Relaxed structures from a DFT study of AlH(CH3)2 adsorbed on Al/Sc-terminated Al3Sc(111) precovered with 10.3 Sc per nm²

They can include metastable forms and reference structures, such as a clean host or a free molecule. Learned potentials proposed many of the starting structures, and made any amorphous part.

A slab (Al49C2H7Sc28), relaxed in rev-vdW-DF2 with the first 32 atoms held:
86
Lattice="11.5808 0 0 -5.7904 10.0292 0 0 0 27.5" pbc="T T F"
Sc 0 0 6
Al 2.895 0 6
Sc 5.79 0 6
Al 8.686 0 6
Al -1.448 2.507 6
Al 1.448 2.507 6
Al 4.343 2.507 6
Al 7.238 2.507 6
Sc -2.895 5.015 6
Al 0 5.015 6
Sc 2.895 5.015 6
Al 5.79 5.015 6
Al -4.343 7.522 6
Al -1.448 7.522 6
Al 1.448 7.522 6
Al 4.343 7.522 6
Al 1.448 0.836 8.364
Al 4.343 0.836 8.364
Al 7.238 0.836 8.364
Al 10.133 0.836 8.364
Sc 0 3.343 8.364
Al 2.895 3.343 8.364
Sc 5.79 3.343 8.364
Al 8.686 3.343 8.364
Al -1.448 5.85 8.364
Al 1.448 5.85 8.364
Al 4.343 5.85 8.364
Al 7.238 5.85 8.364
Sc -2.895 8.358 8.364
Al 0 8.358 8.364
Sc 2.895 8.358 8.364
Al 5.79 8.358 8.364
Sc 2.906 1.665 10.703
Al 5.786 1.694 10.747
Sc 8.664 1.664 10.706
Sc -0.004 6.709 10.706
Sc 5.785 6.689 10.722
Al -1.469 9.187 10.747
Al 1.458 9.188 10.745
Al -0.006 1.644 10.754
Al -1.481 4.198 10.751
Al 1.468 4.197 10.754
Al 4.326 4.197 10.783
Al 7.244 4.196 10.79
Al -2.907 6.672 10.79
Al 2.898 6.674 10.786
Al -4.367 9.199 10.783
Al 4.355 9.197 10.786
Al -1.449 2.516 12.976
Al 1.433 2.516 12.975
Al -0.009 5.011 12.976
Sc 5.783 0.004 13.073
Al 4.384 2.528 13.084
Al 7.177 2.531 13.082
Al 5.783 4.966 13.092
Al -4.305 7.553 13.092
Al -1.498 7.563 13.082
Al 1.482 7.565 13.08
Al 4.29 7.552 13.088
Al -2.893 9.984 13.084
Al 2.875 9.978 13.08
Sc 11.57 0.01 13.389
Sc -2.896 5.015 13.416
Sc 2.881 5.019 13.389
Sc -0.01 3.348 15.159
Sc 2.836 1.706 15.381
Sc 8.72 1.695 15.372
Sc -0.004 6.644 15.372
Sc 5.777 6.694 15.367
Sc 5.774 3.357 15.468
Sc -2.916 8.365 15.468
Sc 2.896 8.357 15.469
Sc 5.781 0.005 16.034
Sc -0.015 0.699 16.7
Sc -2.282 4.661 16.709
Sc 2.282 4.677 16.7
Al 0.041 3.319 17.891
H -1.372 4.135 18.482
H 10.631 0.812 18.823
H 1.718 5.428 18.826
H 0.865 0.764 18.878
C -0.026 1.438 18.898
H 2.666 3.88 18.877
C 1.637 4.316 18.898
H -0.054 1.827 19.928
H 1.287 4.143 19.929

A slab (Al49C2H7Sc28), relaxed in rev-vdW-DF2 with the first 32 atoms held:
86
Lattice="11.5808 0 0 -5.7904 10.0292 0 0 0 27.5" pbc="T T F"
Sc 0 0 6
Al 2.895 0 6
Sc 5.79 0 6
Al 8.686 0 6
Al -1.448 2.507 6
Al 1.448 2.507 6
Al 4.343 2.507 6
Al 7.238 2.507 6
Sc -2.895 5.015 6
Al 0 5.015 6
Sc 2.895 5.015 6
Al 5.79 5.015 6
Al -4.343 7.522 6
Al -1.448 7.522 6
Al 1.448 7.522 6
Al 4.343 7.522 6
Al 1.448 0.836 8.364
Al 4.343 0.836 8.364
Al 7.238 0.836 8.364
Al 10.133 0.836 8.364
Sc 0 3.343 8.364
Al 2.895 3.343 8.364
Sc 5.79 3.343 8.364
Al 8.686 3.343 8.364
Al -1.448 5.85 8.364
Al 1.448 5.85 8.364
Al 4.343 5.85 8.364
Al 7.238 5.85 8.364
Sc -2.895 8.358 8.364
Al 0 8.358 8.364
Sc 2.895 8.358 8.364
Al 5.79 8.358 8.364
Al 5.785 1.682 10.731
Sc 8.68 1.669 10.746
Al -1.448 4.176 10.738
Al 4.335 4.188 10.739
Al 7.233 4.175 10.743
Al -2.894 6.692 10.744
Sc -0.003 6.691 10.746
Al 2.89 6.691 10.749
Sc 5.789 6.686 10.739
Al -4.354 9.196 10.742
Al -1.458 9.196 10.736
Al -0.007 1.669 10.752
Sc 2.887 1.677 10.758
Al 1.442 4.183 10.753
Al 1.45 9.191 10.751
Al 4.338 9.192 10.75
Sc 5.751 0.032 13.059
Al -1.412 2.525 13.102
Al 1.386 2.543 13.111
Al 7.191 2.541 13.107
Al 4.399 2.575 13.064
Sc -2.892 5.011 13.065
Al -0.009 4.963 13.105
Sc 2.887 5.031 13.106
Al 5.8 4.97 13.105
Al -4.293 7.533 13.095
Al -1.493 7.545 13.118
Al 1.467 7.572 13.132
Al 4.292 7.552 13.085
Al -2.914 9.953 13.077
Al 2.869 9.982 13.126
Sc 5.789 10.02 13.117
Sc 2.974 1.651 15.339
Sc 5.777 6.706 15.424
Sc 8.657 1.678 15.453
Sc -0.058 3.333 15.488
Sc 5.77 3.332 15.499
Sc -0.005 6.662 15.476
Sc 2.953 8.326 15.501
Sc -2.922 8.36 15.482
Sc -2.921 5.078 16.018
Sc 0.161 9.948 15.976
Sc 0.051 0.24 16.11
Sc 2.792 4.744 16.1
H 3.245 0.103 16.915
H -0.158 2.011 17.141
H -4.139 9.313 17.28
C 2.217 0.281 17.408
Al 1.573 2.329 17.692
H 2.5 0.216 18.476
C 1.413 2.596 19.651
H 0.96 3.572 19.883
H 0.784 1.822 20.119
H 2.401 2.567 20.139

A slab (Al49C2H7Sc28, net moment 0.2 μB), relaxed in rev-vdW-DF2 with the first 32 atoms held:
86
Lattice="11.5808 0 0 -5.7904 10.0292 0 0 0 27.5" pbc="T T F"
Sc 0 0 6
Al 2.895 0 6
Sc 5.79 0 6
Al 8.686 0 6
Al -1.448 2.507 6
Al 1.448 2.507 6
Al 4.343 2.507 6
Al 7.238 2.507 6
Sc -2.895 5.015 6
Al 0 5.015 6
Sc 2.895 5.015 6
Al 5.79 5.015 6
Al -4.343 7.522 6
Al -1.448 7.522 6
Al 1.448 7.522 6
Al 4.343 7.522 6
Al 1.448 0.836 8.364
Al 4.343 0.836 8.364
Al 7.238 0.836 8.364
Al 10.133 0.836 8.364
Sc 0 3.343 8.364
Al 2.895 3.343 8.364
Sc 5.79 3.343 8.364
Al 8.686 3.343 8.364
Al -1.448 5.85 8.364
Al 1.448 5.85 8.364
Al 4.343 5.85 8.364
Al 7.238 5.85 8.364
Sc -2.895 8.358 8.364
Al 0 8.358 8.364
Sc 2.895 8.358 8.364
Al 5.79 8.358 8.364
Sc 2.885 1.671 10.731
Al 5.787 1.679 10.738
Sc 8.687 1.671 10.73
Sc -0.004 6.691 10.726
Sc 5.785 6.692 10.73
Al -4.345 9.196 10.735
Al -1.455 9.194 10.744
Al 1.445 9.196 10.743
Al 4.335 9.194 10.737
Al -0.004 1.685 10.762
Al -1.459 4.188 10.774
Al 1.448 4.187 10.78
Al 4.319 4.189 10.76
Al 7.251 4.189 10.763
Al -2.894 6.67 10.759
Al 2.884 6.671 10.761
Al 5.781 4.957 13.037
Al -4.276 7.568 13.042
Al 4.26 7.565 13.04
Sc 5.778 0.019 13.09
Al -1.406 2.522 13.115
Al 1.393 2.52 13.113
Al 4.365 2.534 13.066
Al 7.205 2.529 13.064
Al -0.011 4.961 13.089
Al -1.481 7.561 13.081
Al 1.465 7.565 13.085
Al -2.902 9.982 13.093
Al 2.883 9.982 13.094
Sc 5.78 10.008 13.094
Sc -2.905 5.032 13.268
Sc 2.883 5.033 13.27
Sc 5.788 6.724 15.297
Sc 2.908 1.662 15.433
Sc 8.672 1.661 15.435
Sc 5.792 3.333 15.38
Sc -0.007 6.661 15.416
Sc -0.002 3.39 15.497
Sc -2.884 8.318 15.457
Sc 2.875 8.314 15.46
Sc 0.001 0.121 16.062
Sc 0.002 9.999 16.066
Sc 8.412 4.849 16.482
Sc 3.191 4.858 16.482
H 5.812 6.984 17.332
Al 5.802 5.291 17.656
H 3.515 4.024 18.63
H 8.088 4.017 18.627
H -3.246 5.822 18.648
C 4.029 5.012 18.728
C 7.576 5.005 18.724
H 3.271 5.829 18.652
H 4.349 5.037 19.781
H 7.256 5.031 19.778

A slab (Al49C2H7Sc28), relaxed in rev-vdW-DF2 with the first 32 atoms held:
86
Lattice="11.5808 0 0 -5.7904 10.0292 0 0 0 27.5" pbc="T T F"
Sc 0 0 6
Al 2.895 0 6
Sc 5.79 0 6
Al 8.686 0 6
Al -1.448 2.507 6
Al 1.448 2.507 6
Al 4.343 2.507 6
Al 7.238 2.507 6
Sc -2.895 5.015 6
Al 0 5.015 6
Sc 2.895 5.015 6
Al 5.79 5.015 6
Al -4.343 7.522 6
Al -1.448 7.522 6
Al 1.448 7.522 6
Al 4.343 7.522 6
Al 1.448 0.836 8.364
Al 4.343 0.836 8.364
Al 7.238 0.836 8.364
Al 10.133 0.836 8.364
Sc 0 3.343 8.364
Al 2.895 3.343 8.364
Sc 5.79 3.343 8.364
Al 8.686 3.343 8.364
Al -1.448 5.85 8.364
Al 1.448 5.85 8.364
Al 4.343 5.85 8.364
Al 7.238 5.85 8.364
Sc -2.895 8.358 8.364
Al 0 8.358 8.364
Sc 2.895 8.358 8.364
Al 5.79 8.358 8.364
Al -0.013 1.662 10.743
Sc 2.886 1.673 10.746
Sc 8.686 1.676 10.72
Al -1.448 4.18 10.744
Al 7.227 4.177 10.737
Al -2.897 6.696 10.744
Sc -0.005 6.686 10.723
Sc 5.788 6.692 10.718
Al -4.361 9.195 10.741
Al 5.793 1.65 10.761
Al 1.456 4.204 10.752
Al 4.323 4.198 10.752
Al 2.89 6.685 10.788
Al -1.423 9.198 10.757
Al 1.436 9.2 10.79
Al 4.338 9.196 10.777
Al 1.32 2.588 12.987
Al 4.432 2.569 13.001
Al -2.896 9.898 12.992
Al -1.435 2.547 13.1
Al 7.209 2.534 13.065
Al -0.036 4.988 13.099
Al 5.79 4.99 13.065
Sc 8.663 5.016 13.078
Al -4.313 7.532 13.091
Al -1.491 7.52 13.091
Al 1.484 7.551 13.101
Al 4.303 7.552 13.1
Al 2.895 9.991 13.106
Sc 0.016 0.022 13.191
Sc 5.772 0.006 13.338
Sc 2.88 5.005 13.283
Sc 2.836 1.654 15.084
Sc 8.65 1.673 15.436
Sc 5.798 3.359 15.395
Sc 0.023 6.714 15.442
Sc 5.775 6.674 15.437
Sc 0.051 3.344 15.468
Sc -2.88 8.401 15.452
Sc 2.888 8.354 15.476
Sc -2.855 5.027 16.056
Sc 0.298 0.172 16.268
H 4.285 2.242 16.406
Sc 2.937 4.636 16.505
Sc 5.314 0.339 16.599
Al 3.053 1.877 17.753
H 4.046 4.422 18.553
C 3.143 3.775 18.7
H 2.225 4.415 18.674
H -1.152 9.796 18.746
C 4.582 0.88 18.82
H 5.618 1.299 18.795
H 3.212 3.471 19.757
H 4.252 1.043 19.859

A slab (Al49C2H7Sc28), relaxed in rev-vdW-DF2 with the first 32 atoms held:
86
Lattice="11.5808 0 0 -5.7904 10.0292 0 0 0 27.5" pbc="T T F"
Sc 0 0 6
Al 2.895 0 6
Sc 5.79 0 6
Al 8.686 0 6
Al -1.448 2.507 6
Al 1.448 2.507 6
Al 4.343 2.507 6
Al 7.238 2.507 6
Sc -2.895 5.015 6
Al 0 5.015 6
Sc 2.895 5.015 6
Al 5.79 5.015 6
Al -4.343 7.522 6
Al -1.448 7.522 6
Al 1.448 7.522 6
Al 4.343 7.522 6
Al 1.448 0.836 8.364
Al 4.343 0.836 8.364
Al 7.238 0.836 8.364
Al 10.133 0.836 8.364
Sc 0 3.343 8.364
Al 2.895 3.343 8.364
Sc 5.79 3.343 8.364
Al 8.686 3.343 8.364
Al -1.448 5.85 8.364
Al 1.448 5.85 8.364
Al 4.343 5.85 8.364
Al 7.238 5.85 8.364
Sc -2.895 8.358 8.364
Al 0 8.358 8.364
Sc 2.895 8.358 8.364
Al 5.79 8.358 8.364
Sc 2.892 1.676 10.723
Sc 8.68 1.678 10.746
Al -1.458 4.194 10.741
Al 1.438 4.176 10.744
Al 4.341 4.178 10.744
Al 7.239 4.195 10.743
Sc -0.006 6.685 10.718
Al 2.892 6.697 10.737
Sc 5.787 6.684 10.72
Al 0.008 1.648 10.757
Al 5.773 1.652 10.752
Al -2.9 6.689 10.777
Al -4.354 9.2 10.79
Al -1.449 9.199 10.788
Al 1.421 9.2 10.752
Al 4.363 9.202 10.761
Al -1.334 2.574 12.992
Al 7.105 2.577 12.988
Al 2.886 9.921 13.001
Al 1.428 2.546 13.091
Al 4.348 2.552 13.099
Al 0.006 4.984 13.09
Sc 2.883 5.034 13.078
Al 5.762 4.983 13.1
Al -4.31 7.54 13.106
Al -1.493 7.541 13.1
Al 1.469 7.535 13.065
Al 4.305 7.534 13.065
Al -2.902 9.983 13.101
Sc 8.675 4.99 13.191
Sc 5.791 0.018 13.285
Sc 11.567 0.013 13.337
Sc 8.672 1.732 15.085
Sc 2.883 1.637 15.442
Sc 0.003 6.705 15.436
Sc 5.771 6.716 15.436
Sc 2.886 8.342 15.395
Sc -0.028 3.308 15.452
Sc 5.815 3.299 15.468
Sc -2.896 8.365 15.476
Sc 2.905 4.973 16.057
Sc 8.687 4.67 16.268
H 8.888 0.182 16.406
Sc 6.143 0.155 16.507
Sc 11.053 0.241 16.597
Al 8.592 1.433 17.754
H 1.093 9.332 18.557
C 6.992 0.408 18.703
H 5.98 0.884 18.674
H -0.366 1.114 18.744
C 10.223 0.606 18.82
H 4.587 9.529 18.796
H 7.289 0.502 19.76
H 9.919 0.812 19.86
